First-principles data

## wurtzite GaN (P6_3mc, no. 186), Au replacing Ga (Au_Ga), charge 0, spin 1, about Cs symmetry, nucleus: N with 3 Ga at 1.88 to 1.93 Å and 1 Au at 2.12 Å, 2.12 Å from the atom with the most spin, mean of 2 alike
DD-PBE0 on HSE06 geometries results
remark: the ground state is unsure
isotropic ¹⁴N hyperfine coupling a: 3.49 MHz
axial ¹⁴N hyperfine coupling b (A∥ = a + 2b): 3.19 MHz
quadrupole coupling eQVzz/h of ¹⁴N: 0.88 MHz
net spin on the atom (in its Voronoi cell): 0.163 electrons

## wurtzite AlN (P63mc), Mg on Al's site next to Zn on Al's site, charge +1, spin 3/2, about C1 symmetry, nucleus: N with 2 Al at 1.87 Å, 1 Zn at 2.00 Å and 1 Mg at 2.04 Å, 3.31 Å from the atom with the most spin
r²SCAN on HSE06 geometries results
remark: the ground state is unsure; in a test radical the isotropic part was over 25% off the all-electron value
isotropic ¹⁴N hyperfine coupling a: 9.45 MHz
axial ¹⁴N hyperfine coupling b (A∥ = a + 2b): 7.63 MHz